First-principles data

GGA-PBEsol run on orthorhombic V5AgC2 (Immm) (remark: without LO-TO splitting) finished: highest zone-center phonon = 684 cm⁻¹
PET-OMat-S (machine-learned potential) run on tetragonal CoRu2Ag (P4/mmm) (remark: without LO-TO splitting) finished: highest zone-center phonon = 213 cm⁻¹
r2SCAN meta-GGA run on KInSe2 (R-3m) (remark: without LO-TO splitting) finished: highest zone-center phonon = 191 cm⁻¹
PET-OMAD-S (machine-learned potential) run on SnPb5SeTe5 (Cm) (remark: without LO-TO splitting) finished: highest zone-center phonon = 117 cm⁻¹